First-principles data

Crystal; Space group; Theory; Result
tetragonal NiCu5Al2; P4/mmm; r2SCAN; "shortest Cu–Al distance 2.51 Å; NN Cu–Cu separation 2.51 Å; shortest Ni–Al distance 2.51 Å"
monoclinic Sc2O(TeO3)2; C2/c; r2SCAN; "shortest Te–O distance 1.87 Å; shortest Sc–O distance 2.03 Å"
monoclinic CsAgYBr5; C2/c; r2SCAN+rVV10; "shortest Ag–Br distance 2.68 Å; shortest Y–Br distance 2.77 Å; shortest Cs–Br distance 3.51 Å"
monoclinic Ti4W2In3C3; C2/c; r2SCAN; "shortest W–C distance 2.06 Å; shortest Ti–C distance 2.11 Å; shortest Ti–In distance 2.96 Å"
Sr4MgIn3; R-3m; r2SCAN; "shortest Sr–In distance 3.46 Å; shortest Sr–Mg distance 3.56 Å"
Hf2BiP; R3m; r2SCAN; "shortest Hf–P distance 2.55 Å; shortest Hf–Bi distance 3.00 Å"
rhombohedral KAg2CeI6; R-3; r2SCAN+U; "shortest Ag–I distance 2.78 Å; shortest Ce–I distance 3.16 Å; shortest K–I distance 3.49 Å"
orthorhombic Hf2ZrIrCu2Al3; Amm2; r2SCAN; "shortest Cu–Al distance 2.49 Å; shortest Ir–Al distance 2.58 Å; shortest Hf–Ir distance 2.72 Å; shortest Zr–Ir distance 2.76 Å"